Calculated properties

| Formula | Case | Functional | Remark | Relative energy of the transition state (zero: separated neutral site and HCl gas molecule) [eV] |
|---|---|---|---|---|
| normal Si-O bond in the near-interface region of SiO$_2$ on Si-strained Si$_{0.75}$Ge$_{0.25}$(001) | 0.8 Å into the amorphous SiO2 from interface 1, total charge 0, reaction: among the atoms of Si-O + HCl, a step that breaks Cl-H and forms Si-Cl and O-H | hybrid DFT (HSE06) | one path at one site in one model; a more direct path may be much lower; not checked against measurements | 2.10 |